DFT results

Task: estimate the LDA result for B2 YRh (space group Pm-3m).
Answer: incompressibility 133 GPa